Computed values

hexagonal LiO, (0001) in-plane biaxial strain of +0.8% by DFT (r2SCAN) -> lattice thermal conductivity κ_⊥ (normal to c) at 300 K 7.265 W/mK
Cd2SeS [P-4m2], 2 + 2 superlattice by DFT (r2SCAN) -> lattice thermal conductivity κ_⊥ (normal to c) at 300 K 8.123 W/mK
TiGeO4 [I-4m2], superlattice with a 1 + 1 repeat by DFT (r2SCAN) -> lattice thermal conductivity κ_⊥ (normal to c) at 300 K 25.36 W/mK